1. Al4Mg2Si5O18 [P1]: DFT (r2SCAN) average electron effective mass 0.51 m0
2. Ga3Cu2Ba [Cmcm]: DFT (r2SCAN) worst-axis resistivity scaling figure of merit ρ_0 × λ 66.1 ×10⁻¹⁶ Ω m²
3. RuOBrCl [Imm2]: r²SCAN+rVV10 m_h* along b 0.21 m0, hole mass along the a-axis 6.1 m0, c-axis hole effective mass 13 m0
4. C13H13NOSe [P-1]: r²SCAN+rVV10 shifted to the HSE06 gap principal refractive index at 589 nm (6° from a) 1.79, n(589 nm) at 28° from the b axis 1.97, refractive index at 46° from [001] at a wavelength of 589 nm 2.23
5. PdSrBr5 [C2/c]: hybrid DFT (HSE06) calculated bandgap 1.0 eV
6. Ag2YSr [Amm2]: DFT (r2SCAN) V_zz at the Sr nucleus 3.09 ×10²¹ V/m², electric field gradient asymmetry η at the strontium nucleus 0.76, magnitude of C_Q(Sr) 22.8 MHz, highest Sr NQR frequency 3.61 MHz, V_zz at the Y nucleus 2.87 ×10²¹ V/m², electric field gradient asymmetry η at the yttrium nucleus 0.66
7. Rh5Ba2Sb4 [Fmmm]: DFT (r2SCAN) average net Bader charge per Ba atom 1.31 e, average net Bader charge per Rh atom -0.62 e, average net Bader charge per Sb atom 0.12 e
8. MnCrYbP2 [I-4m2]: DFT (r2SCAN) Fermi-level density of states g(E_F) in the presence of SOC 0.84 per eV per atom
9. Ca4P [Pm-3m]: r²SCAN+rVV10 λ at the reflectance dip 420 nm, reflectivity at the bottom of the spectral dip 32 %
10. BiTiNbO6 [P-31c]: DFT (r2SCAN) effective mass of holes in the a–b plane 0.55 m0, c-axis hole effective mass 0.62 m0
11. IrNiFe6 [P4/mmm]: DFT (r2SCAN) interband ε_2 at 3 eV 15, interband ε_2 at 5 eV 6.9
12. Zr2FeGe2 [P4/mbm]: DFT (r2SCAN) 4d orbital population per Zr atom (occupied states) 3.2, DOS-weighted average of E − E_F over occupied Zr 4d states -2.28 eV, 3d orbital population per Fe atom (occupied states) 6.7, DOS-weighted average of E − E_F over occupied Fe 3d states -2.45 eV, 4s orbital population per Ge atom (occupied states) 1.3, DOS-weighted average of E − E_F over occupied Ge 4s states -9.45 eV
13. NdTlP4O12 [P21/c]: DFT (r2SCAN) d_NN(P–O) 1.49 Å, d_NN(Nd–O) 2.39 Å, d_NN(Tl–O) 2.77 Å
14. SnPd2Ca [P63/mmc]: DFT (r2SCAN) reflectivity (450 nm) 34 %, reflectivity (550 nm) 49 %, reflectivity (633 nm) 57 %, reflectivity (650 nm) 60 %
15. SrAu8Al4 [I4/mmm]: DFT (r2SCAN) interband ε_2 at 3 eV 8.0, interband ε_2 at 5 eV 5.5
16. LiZrSbS4 [Imma]: r²SCAN shifted to the HSE06 gap refractive index n_a at 589 nm 3.44, refractive index n along [010] at λ = 589 nm 3.71, refractive index n in the crystallographic c direction at λ = 589 nm 4.37
17. TaAm2AlO6 [I4/m]: DFT (r2SCAN) magnitude of C_Q(Ta) 36.5 MHz, highest Ta NQR frequency 7.83 MHz
18. Ag3FrF6 [P1]: hybrid DFT (HSE06) calculated bandgap 2.2 eV
19. PuBiSrO6 [P-31c]: hybrid DFT (HSE06) calculated direct band gap 2.87 eV
20. TlRuLa3 [P63/m]: DFT (r2SCAN) Fermi-level density of states g(E_F) in the presence of SOC 0.32 per eV per atom
21. SnZr3B [Cmcm]: DFT (r2SCAN) Fermi-level density of states g(E_F) in the presence of SOC 0.52 per eV per atom
22. Zn15Ru2Ca2 [R-3m]: DFT (r2SCAN) average Bader volume of Ca 13.9 Å^3, average Bader volume of Ru 18.5 Å^3, average Bader volume of Zn 15.4 Å^3
23. ThCr2Si2-type Ir2HoSi2: DFT (r2SCAN) average Bader volume of Ho 15.0 Å^3, average Bader volume of Ir 21.3 Å^3, average Bader volume of Si 11.7 Å^3
24. PuSr2KO5 [Immm]: DFT (r2SCAN) atomic volume 18 Å3/atom
25. Al5Ga5Ag2 [C2/m]: DFT (r2SCAN) interband ε_2 at 0.5 eV 188, interband ε_2 at 0.75 eV 137, interband ε_2 at 1 eV 95, interband ε_2 at 1.25 eV 66, interband ε_2 at 1.5 eV 43, interband ε_2 at 2 eV 24
26. Fe5Ge2 [C2/m]: DFT (r2SCAN) E_form 0.0 eV per atom
27. GaRh4Y5 [P4/mmm]: DFT (r2SCAN) reflectivity (450 nm) 40 %, reflectivity (550 nm) 42 %, reflectivity (633 nm) 53 %, reflectivity (650 nm) 55 %
28. Cd2Cs [Imma]: DFT (r2SCAN) interband ε_2 at 0.5 eV 35, interband ε_2 at 0.75 eV 19, interband ε_2 at 1 eV 16, interband ε_2 at 1.25 eV 12, interband ε_2 at 1.5 eV 10, interband ε_2 at 2 eV 13
29. κ-Ga2O3: DFT (r2SCAN) hydrostatic pressure coefficient of the energy gap 42.5 meV/GPa, calculated bandgap volume deformation potential α_V -8.54 eV, calculated derivative of the smallest direct gap with respect to ln V -8.54 eV, bulk modulus (K) 201 GPa [measured: Ga2O3 (β, C2/m): bulk modulus = 185 GPa (Voigt average from measured single-crystal stiffnesses)]
30. NdRu3B2 [P6/mmm]: DFT (r2SCAN) average Bader volume of Nd 17.0 Å^3, average Bader volume of Ru 15.7 Å^3, average Bader volume of B 8.1 Å^3
31. Ta5Ni4As4 [I4/m]: DFT (r2SCAN) elastic stiffness constant C16 -1.2 GPa
32. ZnBi2S4 [Fd-3m]: r²SCAN+rVV10 average Bader volume of Bi 21.3 Å^3, average Bader volume of Zn 14.3 Å^3, average Bader volume of S 29.0 Å^3